{"compound": "1T-SiTe2", "system": "iridium replacing silicon (IrSi), site fraction 1/9", "method": "DFT (r2SCAN)", "density of electronic states g(E) within roughly 0.4 eV on either side of the Fermi level [states/eV per atom]": 0.352}
{"compound": "MgScPt4Si2", "space_group": "Amm2", "system": "neutral Pt vacancy (site 2 of 2), 24-atom cell", "method": "hybrid DFT (HSE06)", "density of electronic states g(E) within roughly 0.4 eV on either side of the Fermi level [states/eV per atom]": 0.278}
{"compound": "Y2FePt3Si4", "space_group": "C222, orthorhombic", "system": "gallium replacing silicon (GaSi) (site 1 of 3), site fraction 1/12", "method": "MS-PBEl", "remark": "doubtful: the average over energy may be far from the value at the Fermi level itself, and can even change the other way", "density of electronic states g(E) within roughly 0.4 eV on either side of the Fermi level [states/eV per atom]": 0.387}
{"compound": "TaWMo5", "space_group": "I4mm, tetragonal", "system": "neutral vacant molybdenum site (VMo) (site 4 of 5), periodic cell with 35 atoms", "method": "DFT (PBEsol)", "density of electronic states g(E) within roughly 0.4 eV on either side of the Fermi level [states/eV per atom]": 0.596}
{"compound": "Ba4LaRu3O12", "space_group": "R-3m, rhombohedral", "method": "MS-B86bl", "remark": "not the ground state", "density of electronic states g(E) within roughly 0.4 eV on either side of the Fermi level [states/eV per atom]": 0.385, "spin polarisation near the Fermi level [%]": -29.76, "highest spin magnetic moment among all atomic sites [Bohr magnetons]": 1.400}
{"compound": "SrCuScN", "space_group": "P4/nmm, tetragonal", "method": "DFT (PBEsol)", "density of electronic states g(E) within roughly 0.4 eV on either side of the Fermi level [states/eV per atom]": 0.410}
{"compound": "HfPd5Al", "space_group": "P4/mmm, tetragonal", "method": "DFT (r2SCAN)", "remark": "doubtful", "density of electronic states g(E) within roughly 0.4 eV on either side of the Fermi level [states/eV per atom]": 0.184}
{"compound": "RuCu3Al8", "space_group": "C222", "system": "neutral Ru-on-Cu antisite (site 1 of 3), 36-atom cell", "method": "DFT (r2SCAN)", "density of electronic states g(E) within roughly 0.4 eV on either side of the Fermi level [states/eV per atom]": 0.369}